1. bismuth tantalate (BiTaO4) in P2/c, no. 13: r2SCAN+rVV10 hole mass (harmonic mean over directions) 0.858 m_e
2. MoMnFeZn in F-43m, no. 216: MS2 (remark: doubtful) volume 13 Å³/atom
3. ScAgSe2 in C2/m, no. 12: DFT-r2SCAN hole mass (harmonic mean over directions) 0.336 m_e, energy relative to the P3m1 structure -2.74 meV/atom
4. Al7P6Sb in Cm, at 2 GPa: DFT-HSE06 calculated band gap 1.1 eV